Computed values

clean β-Si₃N₄(0001) surface, C atom (bonded to 3 H and C; C-C 1.52 Å) of intact adsorbed Ru(EtCp)2, 0.67 nm⁻² coverage
functional: r2SCAN ΔSCF on r2SCAN+rVV10 geometries
remark: not checked against measurements; the surface is metastable, as it has a lower form; partly dissociated, with a bond stretched by over 18%
core-level C 1s binding-energy shift (relative to C bonded to 3 H and C in gaseous Ru(EtCp)2): 1.25 eV
initial-state part of the C 1s shift (relative to C bonded to 3 H and C in gaseous Ru(EtCp)2): 1.98 eV
final-state (screening) part of the C 1s shift (relative to C bonded to 3 H and C in gaseous Ru(EtCp)2): -0.73 eV

α-cristobalite SiO2(101) with 4.9 single silanols per nm², C atom (in a molecule with no bond to the surface; bonded to 3 C and Ir) of intact adsorbed (1,5-cyclooctadiene)(ethylcyclopentadienyl)iridium, coverage 0.61 per nm²
functional: PBEsol ΔSCF on r2SCAN+rVV10 geometries
remark: not checked against measurements
core-level C 1s binding-energy shift (relative to C bonded to 3 C and Ir in gaseous Ir(EtCp)(cod)): 0.19 eV

amorphous HfO₂ surface at a coverage of 6.7 F atoms per nm², C atom (bonded to 3 H and Al; C-Al 1.94 Å) of intact adsorbed AlMe3, 0.84 nm⁻² coverage
functional: r2SCAN ΔSCF on r2SCAN+rVV10 geometries
remark: not checked against measurements; one small patch, and a learned potential made the glass; the surface is metastable, as it has a lower form
C 1s core-electron binding energy shift (ΔCEBE) relative to C attached to 3 H and Al in an isolated Al(CH3)3 molecule: -1.16 eV
initial-state contribution to the C 1s core-level shift relative to C bonded to 3 H and Al in gas-phase AlMe3: -0.03 eV
final-state (screening) contribution to the C 1s core-level shift relative to C bonded to 3 H and Al in gaseous AlMe3: -1.13 eV